Hf3Pd2Al3 in P-62m, hexagonal, -3% strain applied along the [1-100] axis / r2SCAN-L / electronic density of states near the Fermi level (within about 0.2 eV) 0.548 states/eV per atom / strain energy per atom 4.633 meV/atom / longitudinal stress in uniaxial tension (+) or compression (−) -2.794 GPa